- rhombohedral Li5HF4 [R-3m, No. 166]: PBEsol electron band mass 0.73 m_e
- Sc2AsPO6 [R3m]: MACE-MPA-0+D3(BJ) (machine-learned potential) V/N 15 Å³/atom
- orthorhombic Nb2WReS8 [Pmm2, No. 25]: r2SCAN density of states within about 0.4 eV of the Fermi energy 0.450 states/eV per atom
- Ti2Ru7 [Fmmm], +1.5% uniaxial strain along [001]: HSE12s density of states within about 0.2 eV of the Fermi energy 0.801 states/eV per atom, elastic strain energy 2.159 meV per atom, applied uniaxial stress (σ > 0 for tension) 3.068 GPa
- TaNbW2 [Pmmm]: PBEsol+DMFT largest persistent d-electron local moment in the paramagnet 0.088 μB, max. d-shell μ_inst 1.707 μB, quasiparticle mass enhancement 1.027
- tetragonal PbVO2H [P4/mmm, No. 123]: PBEsol+DMFT largest persistent d-electron local moment in the paramagnet 1.728 μB, max. d-shell μ_inst 2.162 μB, quasiparticle mass enhancement 4.924
- rhombohedral MgCd2Hg2S5 [R3m, No. 160], at 4 GPa: revTPSS calculated band gap 0.7 eV
- In3BP4 [Imm2]: PET-MAD-S 1.6 (machine-learned potential) V/N 23 Å³/atom
- monoclinic GaAl3P2Sb2 [Cm, No. 8]: PBEsol directionally averaged hole effective mass (harmonic mean) 0.188 m_e
- orthorhombic NiCu5Sn2 [Pmm2, No. 25]: HSE06 (remark: doubtful: it includes the strain energy of another functional's geometry) E_form -0.1 eV/atom
- hexagonal SrHfO3 [P63/mmc, No. 194]: r2SCAN density ρ 7.250 g/cm3, ⟨d_NN⟩ 2.167 Å, a-axis lattice constant 5.851 Å, cell parameter along the c axis 14.56 Å, d_avg (Sr site to first-shell neighbours) 2.873 Å [expt.: SrHfO3 (orthorhombic perovskite, Pnma): density 7.6 g/cm³]
- rhombohedral Ga8NAs4Sb3 [R3m, No. 160]: vdW-DF3-opt2 density of states within about 0.4 eV of the Fermi energy 0.098 states/eV per atom
- hexagonal YPd2Al3 [P6/mmm, No. 191]: HSE06 V/N 17 Å³/atom
- tetragonal Ti8NiHg3 [P4/mmm, No. 123]: r2SCAN E_form -0.2 eV/atom
- triclinic CH3N3O2S [P-1, No. 2], +2% uniaxial strain along [001]: r2SCAN+D3(BJ) (remark: doubtful) directionally averaged hole effective mass (harmonic mean) 4.875 m_e
- trigonal TiSn2NbSe8 [P3m1, No. 156]: LDA density of states within about 0.4 eV of the Fermi energy 0.347 states/eV per atom